DFT results

Q: What does r2SCAN give for Mo₆Ni₃GaN₂ (space group C2)?
A: The energy of formation is -0.29 eV/atom.

Q: What does r2SCAN give for a BaCaScGaSnO₃(001) slab (space group P4/nmm)?
A: The surface energy is 0.61 J/m2.

Task: estimate the r2SCAN result for a (110) slab of eta-phase (Nb₃Ni₂Si) (spin-restricted).
Answer: surface energy 2.58 J/m2

Q: What does r2SCAN give for La3InHf5Se3S10 (space group C2/m)?
A: The net moment is 0.00 μB/atom.